Task: estimate the PBE+U result for RbLiMnO$_{2}$ (#12).
Answer: unit cell dimension a 11.27 Å, cell length b 3.500 Å, c-axis lattice parameter 8.685 Å and β (conventional cell) 118.2 deg